PtHgF6 (R-3) was studied in DFT-LDA, where its static dielectric constant equals 6.9.
Within PBE0, Na2AgCl3 (Immm) ((001) biaxial strain, ε = +1%) is found to have a computed band gap of 4.71 eV.
LaAg4In2 (I4/mmm) was studied in AM05, where its density of states within about 0.2 eV of the Fermi level equals 0.387 states/eV per atom.
Within optPBE-vdW, Pb3Ge3Si2 (Pmm2) (at the lattice parameters of Sn3Ge3Si2) is found to have a density of states within about 0.2 eV of the Fermi level of 0.144 states/eV per atom.